Computed values

We ran LC-ωPBE-D3(BJ)/SMD//B3LYP-D4 on the aqueous oxidation of the Si-Si bond of SiH(OH)2-SiH3 (a cluster model of silicon) by H2O2 with HF (3 further explicit waters, etchant at 1 mol/L, its parts already together, multistep oxidation) (remark: this method missed its lab check) and found that its Gibbs energy of the reactant complex relative to the separated reactants (25 °C) is 16.3 kJ/mol, its Gibbs energy of the intermediate relative to the separated reactants (adduct, 25 °C) is 65.3 kJ/mol, its Gibbs energy of the second transition state relative to the separated reactants (Si-O forms, Si-Si breaks, O-O breaks and 2 H transfers, 25 °C) is 107.9 kJ/mol and its Gibbs energy of the product complex relative to the separated reactants (25 °C) is -529.7 kJ/mol.
We ran LC-ωPBE-D3(BJ)/SMD//B3LYP-D4 on F⁻ attack on a WO₂(OH)-OWO₂OH cluster representing WO₃ with W–O bond rupture in aqueous medium (2 extra explicit H2O, [etchant] = 1 M, incoming ligand coordinates to the metal first) (remark: this method missed its lab check; includes the metal's uptake of water; the metal may hold too few waters; forms with a further bridge, which can be much lower, were left out) and found that its Gibbs energy of the reactant complex relative to the separated reactants (25 °C) is -55.8 kJ/mol, its Gibbs energy of the first transition state relative to the separated reactants (W-F forms, 25 °C) is -43.9 kJ/mol, its Gibbs energy of the intermediate relative to the separated reactants (with the bond whole and a new group other than water on the metal, 25 °C) is -81.2 kJ/mol, its Gibbs energy of the second transition state relative to the separated reactants (W-O breaks and H transfer, 25 °C) is -45.8 kJ/mol and its Gibbs energy of the product complex relative to the separated reactants (25 °C) is -62.6 kJ/mol.
We ran LC-ωPBE-D3(BJ)/SMD//B3LYP-D4 on aqueous-phase rupture of the Ge–O linkage in Ge(OH)₃-OSiH₃, a cluster mimicking the oxide on SiGe, by the HF₂⁻ anion (6 additional explicit water molecules, 1 M etchant, associative mechanism) (remark: this method missed its lab check) and found that its Gibbs energy of the reactant complex relative to the separated reactants (25 °C) is 17.2 kJ/mol, its Gibbs energy of the first transition state relative to the separated reactants (Ge-F forms, 25 °C) is 34.9 kJ/mol, its Gibbs energy of the intermediate relative to the separated reactants (adduct, 25 °C) is 18.5 kJ/mol, its Gibbs energy of the second transition state relative to the separated reactants (Ge-O breaks and H transfer, 25 °C) is 43.2 kJ/mol and its Gibbs energy of the product complex relative to the separated reactants (25 °C) is 6.4 kJ/mol.
We ran ωB97M-V/C-PCM//B3LYP-D4 on the aqueous cleavage of the Si-Si bond of SiH(OH)-Si on an edge of a ten-atom silicon cage capped with H, as on a (100) face (a cluster model of silicon), by HF with H₃O⁺ (3 additional explicit water molecules, 1 M preassociated etchant, associative pathway) (remark: this method missed its lab check) and found that its Gibbs energy of the reactant complex relative to the separated reactants (25 °C) is 24.7 kJ/mol, its Gibbs energy of the first transition state relative to the separated reactants (Si-F forms and H transfer, 25 °C) is 88.2 kJ/mol, its Gibbs energy of the intermediate relative to the separated reactants (adduct, 25 °C) is 87.5 kJ/mol, its Gibbs energy of the second transition state relative to the separated reactants (Si-Si breaks and 2 H transfers, 25 °C) is 119.3 kJ/mol and its Gibbs energy of the product complex relative to the separated reactants (25 °C) is -72.8 kJ/mol.
We ran ωB97M-V/SMD//B3LYP-D4 on the Si(OSiH₃)(SiH₃)₂-SiH₃ + HF₂⁻ reaction in water (Si-Si cleavage, cluster model of Si under native SiO_x) (3 additional explicit water molecules, 1 M etchant, associative mechanism) (remark: this method missed its lab check) and found that its Gibbs energy of the reactant complex relative to the separated reactants (25 °C) is 31.8 kJ/mol, its Gibbs energy of the first transition state relative to the separated reactants (Si-F forms and 2 H transfers, 25 °C) is 50.6 kJ/mol, its Gibbs energy of the first intermediate relative to the separated reactants (adduct, 25 °C) is 42.3 kJ/mol, its Gibbs energy of the second intermediate relative to the separated reactants (with the bond broken and a new group on the center, 25 °C) is 74.2 kJ/mol and its Gibbs energy of the product complex relative to the separated reactants (25 °C) is -92.7 kJ/mol.
When the Si-H bond cleavage of cluster SiH(CH₃)₂-H (H-rich SiC or SiCO model) by OH⁻(aq) (3 additional explicit water molecules, 1 M etchant, associative mechanism) is calculated with ωB97M-V/SMD//B3LYP-D4 (remark: this method missed its lab check), the Gibbs energy of the reactant complex relative to the separated reactants (25 °C) is 28.0 kJ/mol, the Gibbs energy of the first transition state relative to the separated reactants (Si-O forms, 25 °C) is 70.7 kJ/mol, the Gibbs energy of the first intermediate relative to the separated reactants (adduct, 25 °C) is 65.7 kJ/mol, the Gibbs energy of the second transition state relative to the separated reactants (Si-H breaks, 25 °C) is 75.6 kJ/mol, the Gibbs energy of the second intermediate relative to the separated reactants (with the bond broken and a new group on the center, 25 °C) is 37.2 kJ/mol and the Gibbs energy of the product complex relative to the separated reactants (25 °C) is -68.2 kJ/mol.
We ran r2SCAN-D4/SMD//B3LYP-D4 on the aqueous cleavage of the Si-N bond of SiF3-NHSiH3 (a cluster model of silicon nitride) by OH⁻ (2 further explicit waters, etchant at 1 mol/L, associative path) (remark: this method missed its lab check) and found that its Gibbs energy of the reactant complex relative to the separated reactants (25 °C) is -5.4 kJ/mol, its Gibbs energy of the first transition state relative to the separated reactants (Si-O forms and H transfer, 25 °C) is 15.2 kJ/mol, its Gibbs energy of the first intermediate relative to the separated reactants (adduct, 25 °C) is -82.7 kJ/mol, its Gibbs energy of the second transition state relative to the separated reactants (H transfer, 25 °C) is -33.6 kJ/mol, its Gibbs energy of the second intermediate relative to the separated reactants (adduct, 25 °C) is -33.4 kJ/mol and its Gibbs energy of the product complex relative to the separated reactants (25 °C) is -106.6 kJ/mol.
We ran ωB97M-V/C-PCM//B3LYP-D4 on the aqueous cleavage of the Al-O bond of Al(OH)2(H2O)-OSi(OH)3 (a cluster model of a silicate of Al) by oxalic acid (3 further explicit waters, etchant at 1 mol/L, a path on which the metal first binds the new group) (remark: this method missed its lab check; includes the metal's uptake of water; the metal may hold too few waters; forms with a further bridge, which can be much lower, were left out) and found that its Gibbs energy of the reactant complex relative to the separated reactants (25 °C) is -20.1 kJ/mol and its Gibbs energy of the first transition state relative to the separated reactants (Al-O forms, 25 °C) is 19.1 kJ/mol.
We ran LC-ωPBE-D3(BJ)/SMD//B3LYP-D4 on the aqueous oxidation of the Si-As bond of SiH2(OH)-AsH2 (a cluster model of arsenic-doped silicon) by H2SO5 (3 extra explicit H2O, preassociated etchant at 1 mol/L, multistep oxidation) (remark: this method missed its lab check) and found that its Gibbs energy of the reactant complex relative to the separated reactants (25 °C) is 14.1 kJ/mol, its Gibbs energy of the first transition state relative to the separated reactants (As-O forms and O-O breaks, 25 °C) is 99.9 kJ/mol, its Gibbs energy of the intermediate relative to the separated reactants (with the bond whole after the oxidant has split, 25 °C) is -286.5 kJ/mol, its Gibbs energy of the second transition state relative to the separated reactants (Si-O forms and Si-As breaks, 25 °C) is -272.8 kJ/mol and its Gibbs energy of the product complex relative to the separated reactants (25 °C) is -382.1 kJ/mol.
We ran LC-ωPBE-D3(BJ)/SMD//B3LYP-D4 on Ta–O bond cleavage in TaO(OH)₂-OTaO(OH)₂ (a cluster model of Ta₂O₅) by HF in aqueous solution (explicit solvation +1 H₂O, etchant 1 mol·L⁻¹, initial binding of the incoming group at the metal) (remark: this method missed its lab check; includes the metal's uptake of water; the metal may hold too few waters; forms with a further bridge, which can be much lower, were left out) and found that its Gibbs energy of the reactant complex relative to the separated reactants (25 °C) is -14.0 kJ/mol, its Gibbs energy of the first transition state relative to the separated reactants (Ta-F forms and H transfer, 25 °C) is 2.0 kJ/mol, its Gibbs energy of the intermediate relative to the separated reactants (with the bond whole and a new group other than water on the metal, 25 °C) is -73.1 kJ/mol, its Gibbs energy of the second transition state relative to the separated reactants (Ta-O breaks, 25 °C) is -14.6 kJ/mol and its Gibbs energy of the product complex relative to the separated reactants (25 °C) is -16.4 kJ/mol.
We ran ωB97M-V/C-PCM//B3LYP-D4 on the oxidation of the Si-Si bond in the silicon cluster model SiHF₂-SiH₃ by H₂SO₅ in aqueous solution (3 extra explicit H2O, preassociated etchant at 1 mol/L, multistep oxidation) (remark: this method missed its lab check) and found that its Gibbs energy of the reactant complex relative to the separated reactants (25 °C) is 31.2 kJ/mol, its Gibbs energy of the intermediate relative to the separated reactants (adduct, 25 °C) is 68.3 kJ/mol, its Gibbs energy of the second transition state relative to the separated reactants (Si-O forms, Si-Si breaks, O-O breaks and H transfer, 25 °C) is 89.1 kJ/mol and its Gibbs energy of the product complex relative to the separated reactants (25 °C) is -526.9 kJ/mol.
We ran PBE0-D3(BJ)/SMD//B3LYP-D4 on the oxidation by aqueous ClO⁻ of the Si-Si bond at a (100)-like Si(OH)₂-Si edge site of the H-terminated Si10 cage model of silicon (extra explicit H2O: 3, etchant: 1 mol/L, mechanism: one-step oxidation) (remark: this method missed its lab check) and found that its Gibbs energy of the reactant complex relative to the separated reactants (25 °C) is 8.4 kJ/mol, its Gibbs energy of the transition state relative to the separated reactants (2 Si-O bonds form, Si-Si breaks and O-Cl breaks, 25 °C) is 39.1 kJ/mol and its Gibbs energy of the product complex relative to the separated reactants (25 °C) is -464.2 kJ/mol.
When the aqueous cleavage of the Ga-N bond of Ga(OH)2(H2O)-NH2 (a cluster model of GaN) by HF (3 further explicit waters, etchant at 1 mol/L, a path on which the metal first binds the new group) is calculated with ωB97M-V/SMD//B3LYP-D4 (remark: this method missed its lab check; includes the metal's uptake of water; the metal may hold too few waters), the Gibbs energy of the reactant complex relative to the separated reactants (25 °C) is 8.4 kJ/mol.
When Ge-Si bond breaking by OH⁻(aq) in SiGe modeled as a GeH₂(SiH₃)-SiH₃ cluster (direct mechanism with no adduct intermediate, 4 additional explicit waters, etchant concentration 1 mol/L) is calculated with ωB97M-V/C-PCM//B3LYP-D4 (remark: this method missed its lab check), the Gibbs energy of the reactant complex relative to the separated reactants (25 °C) is 40.2 kJ/mol, the Gibbs energy of the intermediate relative to the separated reactants (with the bond broken and a new group on the center, 25 °C) is 105.1 kJ/mol, the Gibbs energy of the second transition state relative to the separated reactants (H transfer, 25 °C) is 120.6 kJ/mol and the Gibbs energy of the product complex relative to the separated reactants (25 °C) is 29.6 kJ/mol.
When Si–O bond cleavage in Si(GeH₃)₃-OH (a cluster model of SiGe) by H₃PO₄ in aqueous solution (direct mechanism with no adduct intermediate, 3 additional explicit waters, etchant concentration 1 mol/L) is calculated with PBE0-D3(BJ)/SMD//B3LYP-D4 (remark: this method missed its lab check), the Gibbs energy of the reactant complex relative to the separated reactants (25 °C) is 17.1 kJ/mol, the Gibbs energy of the transition state relative to the separated reactants (Si-O forms, Si-O breaks and H transfer, 25 °C) is 69.9 kJ/mol and the Gibbs energy of the product complex relative to the separated reactants (25 °C) is 2.6 kJ/mol.
We ran PBE0-D3(BJ)/SMD//B3LYP-D4 on the hydrolysis of the Si–F bond in Si(SiH₃)₃–F (a cluster model of halogen-etched silicon) in aqueous solution (with 1 more explicit water, in pure H2O, direct path bypassing any adduct) (remark: this method missed its lab check) and found that its Gibbs energy of the reactant complex relative to the separated reactants (25 °C) is 20.3 kJ/mol, its Gibbs energy of the transition state relative to the separated reactants (Si-O forms, Si-F breaks and 2 H transfers, 25 °C) is 97.3 kJ/mol and its Gibbs energy of the product complex relative to the separated reactants (25 °C) is 24.5 kJ/mol.
When the aqueous cleavage of the Si-H bond of SiH-H on an edge of a ten-atom cage cut from silicon and capped with H, as on a (100) face (a cluster model of silicon) by F⁻ with NH4⁺ (direct mechanism with no adduct intermediate, 3 additional explicit waters, preformed etchant complex at 1 mol/L) is calculated with PBE0-D3(BJ)/SMD//B3LYP-D4 (remark: this method missed its lab check), the Gibbs energy of the reactant complex relative to the separated reactants (25 °C) is 25.2 kJ/mol, the Gibbs energy of the transition state relative to the separated reactants (Si-F forms, Si-H breaks and H transfer, 25 °C) is 92.2 kJ/mol and the Gibbs energy of the product complex relative to the separated reactants (25 °C) is -4.4 kJ/mol.
We ran ωB97M-V/C-PCM//B3LYP-D4 on Si–Si oxidation by HO₂⁻(aq) in silicon modeled as the SiH₂(SiH₃)-SiH₃ cluster (4 more waters included explicitly, 1 mol dm⁻³ etchant, oxidation proceeds stepwise) (remark: this method missed its lab check) and found that its Gibbs energy of the reactant complex relative to the separated reactants (25 °C) is 21.6 kJ/mol, its Gibbs energy of the first transition state relative to the separated reactants (Si-O forms, 25 °C) is 27.2 kJ/mol, its Gibbs energy of the intermediate relative to the separated reactants (with the bond whole, 25 °C) is 13.2 kJ/mol, its Gibbs energy of the second transition state relative to the separated reactants (Si-O forms, Si-Si breaks, O-O breaks and H transfer, 25 °C) is 48.3 kJ/mol and its Gibbs energy of the product complex relative to the separated reactants (25 °C) is -499.0 kJ/mol.
When the aqueous cleavage of the Si-C bond of Si(OH)2-CH2 in the ring Si(OH)2CH2(SiH2CH2) (a cluster model of SiC or SiCO) by F⁻ (3 additional explicit water molecules, 1 M etchant, associative mechanism) is calculated with r2SCAN-D4/SMD//B3LYP-D4 (remark: this method missed its lab check), the Gibbs energy of the reactant complex relative to the separated reactants (25 °C) is 8.7 kJ/mol, the Gibbs energy of the first transition state relative to the separated reactants (Si-F forms, 25 °C) is 47.2 kJ/mol, the Gibbs energy of the intermediate relative to the separated reactants (adduct, 25 °C) is 37.7 kJ/mol, the Gibbs energy of the second transition state relative to the separated reactants (Si-C breaks and H transfer, 25 °C) is 63.2 kJ/mol and the Gibbs energy of the product complex relative to the separated reactants (25 °C) is -140.9 kJ/mol.
We ran PBE0-D3(BJ)/SMD//B3LYP-D4 on H₃PO₄ attack on cluster-modeled low-k organosilicate (Si(OSiH₃)₂(OH)-CH₃) in water with Si-C bond rupture (direct mechanism with no adduct intermediate, 3 additional explicit waters, etchant concentration 1 mol/L) (remark: this method missed its lab check) and found that its Gibbs energy of the reactant complex relative to the separated reactants (25 °C) is 19.7 kJ/mol, its Gibbs energy of the transition state relative to the separated reactants (Si-O forms, Si-C breaks and 3 H transfers, 25 °C) is 182.8 kJ/mol and its Gibbs energy of the product complex relative to the separated reactants (25 °C) is -66.6 kJ/mol.
When Si–O bond cleavage in Si(OH)₃-OSi(OH)₃ (a cluster model of SiO₂) by H₃PO₄ in aqueous solution (with 1 more explicit water and 1 M etchant, adduct-forming associative path) is calculated with LC-ωPBE-D3(BJ)/SMD//B3LYP-D4 (remark: this method missed its lab check), the Gibbs energy of the reactant complex relative to the separated reactants (25 °C) is -4.3 kJ/mol, the Gibbs energy of the first transition state relative to the separated reactants (Si-O forms and H transfer, 25 °C) is 61.7 kJ/mol, the Gibbs energy of the first intermediate relative to the separated reactants (adduct, 25 °C) is 31.2 kJ/mol, the Gibbs energy of the second transition state relative to the separated reactants (2 H transfers, 25 °C) is 70.5 kJ/mol, the Gibbs energy of the second intermediate relative to the separated reactants (adduct, 25 °C) is 53.0 kJ/mol and the Gibbs energy of the third transition state relative to the separated reactants (Si-O breaks, 25 °C) is 63.5 kJ/mol.
When the splitting of the Si–Si linkage in SiHF₂-SiH₃ (a molecular model of silicon) by the combined action of HF and H₃O⁺ in water (3 additional explicit water molecules, 1 M preassociated etchant, associative pathway) is calculated with LC-ωPBE-D3(BJ)/SMD//B3LYP-D4 (remark: this method missed its lab check), the Gibbs energy of the reactant complex relative to the separated reactants (25 °C) is 37.0 kJ/mol, the Gibbs energy of the first transition state relative to the separated reactants (Si-F forms, 25 °C) is 40.8 kJ/mol, the Gibbs energy of the intermediate relative to the separated reactants (adduct, 25 °C) is 40.4 kJ/mol, the Gibbs energy of the second transition state relative to the separated reactants (Si-Si breaks and H transfer, 25 °C) is 130.4 kJ/mol and the Gibbs energy of the product complex relative to the separated reactants (25 °C) is -76.0 kJ/mol.
We ran LC-ωPBE-D3(BJ)/SMD//B3LYP-D4 on Si-N bond breaking by HF₂⁻(aq) in SiCN modeled as a Si(OH)₃-N(CH₃)SiH₃ cluster (3 additional explicit water molecules, 1 M etchant, associative mechanism) (remark: this method missed its lab check) and found that its Gibbs energy of the reactant complex relative to the separated reactants (25 °C) is 11.7 kJ/mol, its Gibbs energy of the first transition state relative to the separated reactants (Si-F forms, 25 °C) is 56.5 kJ/mol, its Gibbs energy of the intermediate relative to the separated reactants (adduct, 25 °C) is -5.7 kJ/mol, its Gibbs energy of the second transition state relative to the separated reactants (Si-N breaks, 25 °C) is -1.6 kJ/mol and its Gibbs energy of the product complex relative to the separated reactants (25 °C) is -28.8 kJ/mol.
When HCl-induced Ge–N bond rupture in the oxidized germanium nitride surface model GeF₃-NH₂ under aqueous conditions (3 additional explicit water molecules, 1 M preassociated etchant, associative pathway) is calculated with DLPNO-CCSD(T)/CBS//B3LYP-D4 plus ωB97M-V/SMD solvation (remark: this method missed its lab check), the Gibbs energy of the reactant complex relative to the separated reactants (25 °C) is 29.0 kJ/mol, the Gibbs energy of the first intermediate relative to the separated reactants (adduct, 25 °C) is -7.8 kJ/mol, the Gibbs energy of the second intermediate relative to the separated reactants (adduct, 25 °C) is -37.5 kJ/mol, the Gibbs energy of the third transition state relative to the separated reactants (Ge-O forms, 25 °C) is -32.9 kJ/mol, the Gibbs energy of the third intermediate relative to the separated reactants (adduct, 25 °C) is -71.3 kJ/mol and the Gibbs energy of the fourth transition state relative to the separated reactants (Ge-N breaks and 3 H transfers, 25 °C) is 15.6 kJ/mol.
When the oxidation of the Si-Si bond in the silicon cluster model Si(OH)₃-Si(SiH₃)₃ by H₂O₂ in aqueous solution (3 more waters included explicitly, 1 mol dm⁻³ etchant, oxidation proceeds stepwise) is calculated with r2SCAN-D4/SMD//B3LYP-D4 (remark: this method missed its lab check), the Gibbs energy of the reactant complex relative to the separated reactants (25 °C) is 12.2 kJ/mol, the Gibbs energy of the intermediate relative to the separated reactants (adduct, 25 °C) is 66.4 kJ/mol, the Gibbs energy of the second transition state relative to the separated reactants (Si-O forms, Si-Si breaks, O-O breaks and 2 H transfers, 25 °C) is 49.0 kJ/mol and the Gibbs energy of the product complex relative to the separated reactants (25 °C) is -495.0 kJ/mol.
When Si–Si bond rupture by HF in an aqueous medium for silicon modeled as Si(OH)₃-Si(OH)₃ (3 additional explicit water molecules, 1 M etchant, associative mechanism) is calculated with r2SCAN-D4/SMD//B3LYP-D4 (remark: this method missed its lab check), the Gibbs energy of the reactant complex relative to the separated reactants (25 °C) is 10.3 kJ/mol, the Gibbs energy of the first transition state relative to the separated reactants (Si-F forms, 25 °C) is 44.2 kJ/mol, the Gibbs energy of the first intermediate relative to the separated reactants (adduct, 25 °C) is 32.0 kJ/mol, the Gibbs energy of the second transition state relative to the separated reactants (Si-Si breaks, 25 °C) is 79.8 kJ/mol, the Gibbs energy of the second intermediate relative to the separated reactants (with the bond broken and a new group on the center, 25 °C) is 55.1 kJ/mol and the Gibbs energy of the third transition state relative to the separated reactants (2 H transfers, 25 °C) is 45.8 kJ/mol.
When the aqueous cleavage of the B-O bond of BF2-OSi(OH)3 (a cluster model of borosilicate glass) by F⁻ with NH4⁺ (3 additional explicit water molecules, 1 M preassociated etchant, associative pathway) is calculated with LC-ωPBE-D3(BJ)/SMD//B3LYP-D4 (remark: this method missed its lab check), the Gibbs energy of the reactant complex relative to the separated reactants (25 °C) is 14.8 kJ/mol, the Gibbs energy of the intermediate relative to the separated reactants (adduct, 25 °C) is -51.4 kJ/mol, the Gibbs energy of the second transition state relative to the separated reactants (B-F forms, B-O breaks and H transfer, 25 °C) is 35.0 kJ/mol and the Gibbs energy of the product complex relative to the separated reactants (25 °C) is -63.3 kJ/mol.
We ran r2SCAN-D4/SMD//B3LYP-D4 on the aqueous oxidation of the Si-H bond of Si-H at a corner of a ten-atom cage cut from silicon and capped with H, as on a (111) face (a cluster model of silicon) by H2O2 with F⁻ (3 extra explicit H2O, preassociated etchant at 1 mol/L, multistep oxidation) (remark: this method missed its lab check) and found that its Gibbs energy of the reactant complex relative to the separated reactants (25 °C) is 24.1 kJ/mol, its Gibbs energy of the first transition state relative to the separated reactants (Si-O forms and 2 H transfers, 25 °C) is 76.6 kJ/mol, its Gibbs energy of the intermediate relative to the separated reactants (adduct, 25 °C) is 65.6 kJ/mol, its Gibbs energy of the second transition state relative to the separated reactants (H-O forms, Si-H breaks, O-O breaks and H transfer, 25 °C) is 82.0 kJ/mol and its Gibbs energy of the product complex relative to the separated reactants (25 °C) is -385.7 kJ/mol.
We ran LC-ωPBE-D3(BJ)/SMD//B3LYP-D4 on the aqueous cleavage of the Si-O bond of Si(CH3)2(OH)-OSiH3 (a cluster model of a low-k organosilicate) by HF2⁻ with NH4⁺ (3 further explicit waters, etchant at 1 mol/L, its parts already together, associative path) (remark: this method missed its lab check) and found that its Gibbs energy of the reactant complex relative to the separated reactants (25 °C) is 23.2 kJ/mol, its Gibbs energy of the first transition state relative to the separated reactants (Si-F forms, 25 °C) is 75.4 kJ/mol, its Gibbs energy of the intermediate relative to the separated reactants (adduct, 25 °C) is 67.2 kJ/mol and its Gibbs energy of the product complex relative to the separated reactants (25 °C) is 27.8 kJ/mol.
We ran r2SCAN-D4/SMD//B3LYP-D4 on the aqueous oxidation of the Si-C bond of Si(OH)F2-CH2SiH3 (a cluster model of SiC or SiCO) by H2SO5 (3 further explicit waters, etchant at 1 mol/L, its parts already together, multistep oxidation) (remark: this method missed its lab check) and found that its Gibbs energy of the reactant complex relative to the separated reactants (25 °C) is 16.7 kJ/mol, its Gibbs energy of the intermediate relative to the separated reactants (adduct, 25 °C) is 59.1 kJ/mol, its Gibbs energy of the second transition state relative to the separated reactants (C-O forms, Si-C breaks, O-O breaks and H transfer, 25 °C) is 87.3 kJ/mol and its Gibbs energy of the product complex relative to the separated reactants (25 °C) is -299.8 kJ/mol.
When the acetic acid-assisted hydrolysis of the Si-N bond of Si(OH)₃-N(SiH₃)₂ (a cluster model of silicon nitride) in aqueous solution (3 additional explicit water molecules, 1 M etchant, associative mechanism) is calculated with PBE0-D3(BJ)/SMD//B3LYP-D4 (remark: this method missed its lab check), the Gibbs energy of the reactant complex relative to the separated reactants (25 °C) is 5.7 kJ/mol, the Gibbs energy of the first transition state relative to the separated reactants (Si-O forms, 25 °C) is 78.8 kJ/mol, the Gibbs energy of the intermediate relative to the separated reactants (adduct, 25 °C) is 53.0 kJ/mol and the Gibbs energy of the product complex relative to the separated reactants (25 °C) is -14.6 kJ/mol.
When Zr–O bond cleavage in Zr(OH)₃-OZr(OH)₃ (a cluster model of ZrO₂) by H₂O₂ in aqueous solution with the reagent's O–O bond left intact (3 extra explicit H2O, [etchant] = 1 M, incoming ligand coordinates to the metal first) is calculated with PBE0-D3(BJ)/SMD//B3LYP-D4 (remark: this method missed its lab check; includes the metal's uptake of water; the metal may hold too few waters; forms with a further bridge, which can be much lower, were left out), the Gibbs energy of the reactant complex relative to the separated reactants (25 °C) is -45.3 kJ/mol, the Gibbs energy of the first transition state relative to the separated reactants (Zr-O forms, 25 °C) is -30.5 kJ/mol, the Gibbs energy of the first intermediate relative to the separated reactants (with the bond whole and a new group other than water on the metal, 25 °C) is -47.7 kJ/mol, the Gibbs energy of the second transition state relative to the separated reactants (H transfer, 25 °C) is -48.7 kJ/mol, the Gibbs energy of the second intermediate relative to the separated reactants (with the bond whole and a new group other than water on the metal, 25 °C) is -74.4 kJ/mol and the Gibbs energy of the third transition state relative to the separated reactants (Zr-O forms, Zr-O breaks and H transfer, 25 °C) is -26.8 kJ/mol.